compound, symmetry, case, functional, largest lasting magnetic moment of any d shell in the paramagnetic regime [μ_B], maximum equal-time d-shell moment [μ_B]
Cr-Al compound Cr3Al4, I4/mmm, "(100) surface, 4.5 Å thick", PBEsol+DMFT, 4.249, 4.347